Q: What does r2SCAN+rVV10 give for the reaction Si-CH3 + H2S → Si-SH + CH4 of one molecule with one Si-CH3 bond in non-crystalline SiCN hydrogenated to 39 at.% H (cell formula Si₃₆N₂₂C₂₈H₅₄) (at one 1.87 Å bond picked for a low transition state, with the attacked Si bonded to 1 N and 3 C, and the leaving C to 3 H and 1 Si at angles of 111°, 111° and 112° to the bond, before the molecule comes) (remark: the glass is a bond-switching model)?
A: The QTAIM charge of the attacked Si center is 2.88 e and the QTAIM charge of the leaving C atom is -0.70 e.